La-Au-Pd-In compound LaAuPdIn (R3m) by r2SCAN meta-GGA -> mass per unit volume 9.975 g/cm³, average nearest-neighbor distance 2.851 Å, unit cell dimension a 4.751 Å, unit-cell edge length c 14.23 Å, ⟨d⟩ from the Au site to its 10 NNs 3.063 Å
Ti-Zr-Ni compound Ti2ZrNi (P4/mmm) by WC -> density of states N(E) averaged over approximately E_F ± 0.2 eV 0.987 states/eV per atom, ⟨v_F⟩ 2.682 10⁵ m/s
Pd-In compound PdIn (Pm-3m), uniaxially strained by +1.6% along [110], zero transverse strain by HSE06 hybrid DFT -> density of states N(E) averaged over approximately E_F ± 0.2 eV 0.268 states/eV per atom, ⟨v_F⟩ 12.86 10⁵ m/s, E_strained − E_unstrained 2.886 meV atom⁻¹, uniaxial stress (tension positive) 3.130 GPa
RbMg4SbBi2 (P4/mmm) by r²SCAN+D3(BJ)-ATM (remark: doubtful) -> ε_∞ (isotropic average) 8.754, zero-frequency electronic refractive index (directional average) 2.959
Y-Zr-Pt compound YZr2Pt3 (P4/mmm) by HSE06 hybrid DFT -> density of states N(E) averaged over approximately E_F ± 0.4 eV 0.537 states/eV per atom
HfZrTiS6 (Cm), +1.2% uniaxial strain along [010] by r²SCAN+D3(BJ) -> V/N 22 Å^3/atom
NaBaAgHfSe4 (I-4) by HSE06 hybrid DFT -> V/N 29 Å^3/atom
zirconium niobium nitride (Zr2NbN3) (P-3m1) by rev-vdW-DF2 (remark: doubtful: it includes the strain energy of another functional's geometry) -> E_form -1.7 eV atom⁻¹
Ta2MoSi (P42/mmc) by DFT (PBEsol) -> elastic constant C33 453.6 GPa, elastic constant C44 109.4 GPa, Poisson's ratio (Hill) 0.271, longitudinal wave speed c_L in a polycrystal 5.549 km/s, polycrystalline transverse sound velocity 3.112 km/s, Θ_D (elastic) 412.6 K
Ca2Pd4SiGeSb2 (Amm2) by r2SCAN meta-GGA -> density of states N(E) averaged over approximately E_F ± 0.2 eV 0.416 states/eV per atom, shear modulus (VRH average) 24.73 GPa, Young's modulus E in the Hill approximation 68.03 GPa, Poisson's ratio (Hill) 0.375, longitudinal wave speed c_L in a polycrystal 4.225 km/s, polycrystalline transverse sound velocity 1.888 km/s
K-In-Pb-Sn compound K2In2PbSn (P4mm) by HSE06 hybrid DFT (remark: doubtful) -> density of states N(E) averaged over approximately E_F ± 0.4 eV 0.203 states/eV per atom
Tl2Ga2AlAs5 (I-4m2) by r2SCAN meta-GGA -> lowest zone-center optical phonon frequency (negative if imaginary) 32.50 1/cm